Formula  Symmetry  Functional  Result
InGa3Sb4  Pm  PET-MAD-S 1.6 (machine-learned potential)  shear modulus (VRH average) 27.48 GPa; modulus of elasticity (Hill average) 68.78 GPa; VRH Poisson's ratio 0.252; empirical Vickers hardness estimate 4.150 GPa; polycrystalline longitudinal sound velocity 3.868 km s⁻¹; transverse wave speed c<sub>T</sub> in a polycrystalline solid 2.228 km s⁻¹
AuCuSn2  P-6m2  PET-OMat-S (machine-learned potential)  shear modulus (VRH average) 24.39 GPa; modulus of elasticity (Hill average) 65.68 GPa; elastic tensor component C<sub>11</sub> 95.01 GPa; elastic tensor component C<sub>12</sub> 59.94 GPa; elastic tensor component C<sub>13</sub> 51.32 GPa; elastic tensor component C<sub>33</sub> 130.6 GPa